Simulation summary

## periclase (MgO), (Al_Mg + V_Mg) complex, charge 0, spin 1/2, about Cs symmetry, nucleus: Mg with 6 O at 2.04 to 2.14 Å, 2.14 Å from the atom with the most spin, mean of 2 alike
r2SCAN on HSE06 geometries results
remark: HSE06, which gave the structure, may spread the hole too far; its structure isn't quite that of the measured centre
quadrupole coupling eQVzz/h of ²⁵Mg: -2.77 MHz
net spin on the atom (in its Voronoi cell): -0.005 electrons

## o-HfO2 [Pca21], (C_O + Mg_Hf) complex, charge +1, spin 1/2, on the O site with 3 Hf at a mean 2.10 Å, about C1 symmetry, nucleus: Mg with 6 O at 1.96 to 2.34 Å and 1 C at 2.22 Å, part of the defect, 2.22 Å from the atom with the most spin
HSE06 results
remark: the electron may be partly the host's own; the sign means little, as η is near 1
quadrupole coupling eQVzz/h of ²⁵Mg: -8.40 MHz
field-gradient asymmetry η: 0.97